r²SCAN + T-matrix and Boltzmann transport predicts that Mg_i in alpha-Al2O3 (net charge +2 per defect, number density 1 x 10^20/cm^3, scattering by free charge carriers excluded) (remark: this method missed its lab check on dopants that give free carriers; the defect's scattering is probably a little low) has an avg. phonon-defect relaxation rate 1/τ_def (f = 2 THz) of 0.69 ns⁻¹, an avg. phonon-defect relaxation rate 1/τ_def (f = 3 THz) of 3.6 ns⁻¹, an avg. phonon-defect relaxation rate 1/τ_def (f = 4 THz) of 12 ns⁻¹, an avg. phonon-defect relaxation rate 1/τ_def (f = 6 THz) of 110 ns⁻¹, an avg. phonon-defect relaxation rate 1/τ_def (f = 8 THz) of 180 ns⁻¹ and an avg. phonon-defect relaxation rate 1/τ_def (f = 12 THz) of 190 ns⁻¹.